Calculated properties

DFT (r2SCAN) gives Ta13Ge2 (space group #84) (NM calculation) a calculated density of 15.60 g/cm3, a crystal binding energy relative to isolated atoms of 7.54 eV per atom and an electronic DOS g(EF) of 0.564 per eV per atom. DFT (r2SCAN) gives iron digermanide (space group #47) a calculated density of 7.29 g/cm3, a crystal binding energy relative to isolated atoms of 4.00 eV per atom and an electronic DOS g(EF) of 0.32 per eV per atom. Experimentally, FeGe2 (tetragonal, I4/mcm) has a density of 7.7 g/cm³.